Calculated properties

formula, system, theory, remark, result
hydrogenated amorphous silicon carbonitride (SiCN:H) with 39% H (modelled as Si36N22C28H54), one HF molecule, r2SCAN+rVV10, "not checked against measurements; the glass is a bond-switching model; for the intact gas, which may also react with the glass; in some cells a lower path may be missing, or the barrier is only a lower bound for its path, or the top is approximate, as no saddle converged, or what the saddle joins is unconfirmed", "median permeation activation energy E_P (5 cells, maximum along the most favorable pathway through the glass, measured from the free gas) -0.19 eV; permeation barrier including zero-point energy, from the gas phase to the top of the easiest path through the glass (median over 5 cells) -0.16 eV; median diffusion barrier over 5 cells (highest point on the lowest-barrier path through the glass, relative to the lowest-energy site) 0.61 eV; ZPE-corrected diffusion barrier (highest point on the lowest-barrier path through the glass, relative to the most stable site, median of 5 cells) 0.59 eV"
organosilicate glass (SiCOH) with CH3/Si = 1/3 (Si30C10O55H30 model), "one N2 molecule, at one cell's bottleneck, centred 2.17 Å from the nearest atom of the undisturbed glass, closest contact N to H 2.44 Å", rev-vdW-DF2 on r2SCAN+rVV10 geometries, not checked against measurements; the glass is a bond-switching model; what the saddle joins is unconfirmed; the barrier is only a lower bound for its path, "bottleneck energy of the easiest permeation path through the glass, relative to the permeant in vacuum 0.49 eV; migration energy E_m (deepest site to the peak of the lowest-barrier path across the glass) 0.77 eV"
amorphous SiO_x network with stoichiometry x = 1.5 (represented by Si44O66), "one H2 molecule, at one cell's bottleneck, in a ring of 8 Si and 7 O atoms, centred 1.86 Å from the nearest atom of the undisturbed glass, closest contact H to O 2.23 Å", r2SCAN+rVV10, not checked against measurements; the glass is a bond-switching model, "bottleneck energy of the easiest permeation path through the glass, relative to the permeant in vacuum 0.66 eV; migration energy E_m (deepest site to the peak of the lowest-barrier path across the glass) 0.81 eV; ΔZPE (permeation barrier) 0.13 eV"
phosphorus-doped oxide (PSG) with 1 P per 8 Si (Si32P4O74 cell), "one Kr atom, at one cell's bottleneck, centred 2.84 Å from the nearest atom of the undisturbed glass, closest contact Kr to O 3.00 Å", r2SCAN on r2SCAN+rVV10 geometries, not checked against measurements; the glass is a bond-switching model; bonds of the glass change; the gas only turns or shifts at the saddle; counted from a lower form of the glass, "bottleneck energy of the easiest permeation path through the glass, relative to the permeant in vacuum 1.76 eV; migration energy E_m (deepest site to the peak of the lowest-barrier path across the glass) 1.72 eV"
low-density amorphous SiO2, "one CO2 molecule, at one cell's bottleneck, in a ring of 9 Si and 9 O atoms, centred 2.34 Å from the nearest atom of the undisturbed glass, closest contact C to O 2.56 Å", rev-vdW-DF2 on r2SCAN+rVV10 geometries, not checked against measurements; the glass is a bond-switching model, "bottleneck energy of the easiest permeation path through the glass, relative to the permeant in vacuum 0.55 eV; migration energy E_m (deepest site to the peak of the lowest-barrier path across the glass) 0.91 eV"
amorphous Al3O3N, one H2 molecule, r2SCAN+rVV10, "not checked against measurements; a learned potential made the glass; for the intact gas, which may also react with the glass", "median permeation activation energy E_P (5 cells, maximum along the most favorable pathway through the glass, measured from the free gas) 2.21 eV; permeation barrier including zero-point energy, from the gas phase to the top of the easiest path through the glass (median over 5 cells) 2.42 eV; median diffusion barrier over 5 cells (highest point on the lowest-barrier path through the glass, relative to the lowest-energy site) 1.90 eV; ZPE-corrected diffusion barrier (highest point on the lowest-barrier path through the glass, relative to the most stable site, median of 5 cells) 1.95 eV"
methyl-terminated OSG (SiCOH) with Me/Si = 1.0 (Si22C22O33H66 cell), "one He atom, at one cell's bottleneck, in a ring of 14 Si and 14 O atoms, centred 1.59 Å from the nearest atom of the undisturbed glass, closest contact He to H 2.17 Å", r2SCAN+rVV10, not checked against measurements; the glass is a bond-switching model, "bottleneck energy of the easiest permeation path through the glass, relative to the permeant in vacuum 0.24 eV; migration energy E_m (deepest site to the peak of the lowest-barrier path across the glass) 0.26 eV; ΔZPE (permeation barrier) 0.03 eV"
amorphous silicon oxycarbide with 9% C and no H (modelled as Si42C10O64), "one CH4 molecule, at one cell's bottleneck, in a ring of 10 Si, 1 C and 9 O atoms, centred 2.34 Å from the nearest atom of the undisturbed glass, closest contact H to O 2.04 Å", r2SCAN on r2SCAN+rVV10 geometries, not checked against measurements; the glass is a bond-switching model, "bottleneck energy of the easiest permeation path through the glass, relative to the permeant in vacuum 1.44 eV; migration energy E_m (deepest site to the peak of the lowest-barrier path across the glass) 1.54 eV"
Si32C16O48H32 supercell representing OSG (SiCOH) with one CH2 bridge per three oxygen bridges, "one N2 molecule, at one cell's bottleneck, in a ring of 7 Si, 1 C and 6 O atoms, centred 1.53 Å from the nearest atom of the undisturbed glass, closest contact N to H 2.38 Å", r2SCAN on r2SCAN+rVV10 geometries, "not checked against measurements; the glass is a bond-switching model; the top is approximate, as no saddle converged", "bottleneck energy of the easiest permeation path through the glass, relative to the permeant in vacuum 1.16 eV; migration energy E_m (deepest site to the peak of the lowest-barrier path across the glass) 1.23 eV"
HfSiO4 with an amorphous structure, "one H2O molecule, at one cell's bottleneck, in a ring of 2 Hf, 5 Si and 7 O atoms, centred 1.46 Å from the nearest atom of the undisturbed glass, closest contact H to O 1.60 Å", r2SCAN+rVV10, "not checked against measurements; a learned potential made the glass; for the intact gas, which may also react with the glass; a lower path may be missing", "bottleneck energy of the easiest permeation path through the glass, relative to the permeant in vacuum 0.66 eV; migration energy E_m (deepest site to the peak of the lowest-barrier path across the glass) 2.03 eV; ΔZPE (permeation barrier) 0.13 eV"
amorphous AlN, "one Ar atom, at one cell's bottleneck, in a ring of 6 Al and 6 N atoms, centred 1.91 Å from the nearest atom of the undisturbed glass, closest contact Ar to Al 2.25 Å", PBE0-D3(BJ) on r2SCAN+rVV10 geometries, not checked against measurements; a learned potential made the glass; bonds of the glass change; a lower path may be missing, "bottleneck energy of the easiest permeation path through the glass, relative to the permeant in vacuum 6.85 eV"
hydrogenated amorphous carbon (a-C:H) with 36% H (modelled as C96H54), "one HCl molecule, at one cell's bottleneck, centred 1.69 Å from the nearest atom of the undisturbed glass, closest contact H to H 2.07 Å", r2SCAN+rVV10, "not checked against measurements; the glass is a bond-switching model; for the intact gas, which may also react with the glass", "bottleneck energy of the easiest permeation path through the glass, relative to the permeant in vacuum 1.84 eV; migration energy E_m (deepest site to the peak of the lowest-barrier path across the glass) 2.46 eV; ΔZPE (permeation barrier) 0.07 eV"